Computed values

We ran PET-OMat-S (machine-learned potential) on tetragonal Ru2 Si1 Zn1(110) surface (#123) (slab thickness = 8.2 Å) and found that its specific surface energy is 1.80 J/m².

When tetragonal Fe1 Ni3(100) surface (#139) (slab thickness = 3.5 Å) is calculated with SevenNet-0 (machine-learned potential), the specific surface energy is 2.02 J/m².

We ran DFT (r2SCAN) on tetragonal As2 Cu1 Y1(100) surface (#129) (slab thickness = 3.9 Å) and found that its specific surface energy is 1.02 J/m².

In the lab, Al2O3 (R-3c) shows a mean surface energy of 1 J/m² (from equilibrium with liquid nickel, sessile drop). When alpha-aluminum(III) oxide(0001) surface (slab thickness = 4.4 Å) is calculated with DFT-PBE, the specific surface energy is 1.71 J/m².

When tetragonal Ag1 Se1 Te2(100) surface (#139) (slab thickness = 5.8 Å) is calculated with SevenNet-0 (machine-learned potential), the specific surface energy is 0.15 J/m².

Experimentally, Ti (phase not stated) has a mean surface energy of 1.7 J/m² (high temperature, printed temperature unit doubtful). When the (110) surface of Ti (Fm-3m) (18.6 Å film) is calculated with DFT-PBEsol, the specific surface energy is 2.06 J/m².

We ran DFT-PBEsol on monoclinic Ni2 Pt1(010) surface (#11) (slab thickness = 5.3 Å) and found that its specific surface energy is 2.86 J/m².

We ran PET-OMat-S+D3(BJ) (machine-learned potential) on wurtzite cadmium(II) telluride(112̄0) surface (slab thickness = 4.7 Å) and found that its specific surface energy is 0.31 J/m².

We ran DFT-PBE on the (001) surface of PdSbTe (P213) (13.3 Å film) and found that its specific surface energy is 0.40 J/m².

We ran PET-MAD-S 1.6+D3(BJ) (machine-learned potential) on trigonal Al1 N2 Y1(112̄0) surface (#156) (slab thickness = 6.9 Å) and found that its specific surface energy is 1.20 J/m².

When rhombohedral ordered In₀.₂Ga₀.₈As(112̄0) surface (#160) (slab thickness = 6.2 Å) is calculated with DFT-PBE, the specific surface energy is 0.54 J/m².

When orthorhombic B1 C1 Cu1 Ru1(010) surface (#38) (slab thickness = 7.0 Å) is calculated with DFT (r2SCAN) (remark: doubtful: it includes the strain energy of another functional's geometry), the specific surface energy is 1.80 J/m².